Simulation summary

| Compound | Space group | Theory | Result |
|---|---|---|---|
| CsEuMgSe3 | Cmcm | r2SCAN+rVV10 | Vzz(Cs) 3.82 ×10²¹ V/m²; η of the EFG at Cs 0.16; modulus of the cesium nuclear quadrupole coupling e²Qq/h 0.317 MHz; maximum cesium nuclear quadrupole resonance (NQR) frequency 0.068 MHz; Vzz(Mg) -1.04 ×10²¹ V/m²; η of the EFG at Mg 0.58 |
| ordered Ba0.25Sr0.75Zn2 | P3m1 | r2SCAN | Vzz(Ba) 1.25 ×10²¹ V/m²; η of the EFG at Ba 0.00; modulus of the barium nuclear quadrupole coupling e²Qq/h 7.11 MHz; maximum barium nuclear quadrupole resonance (NQR) frequency 3.56 MHz |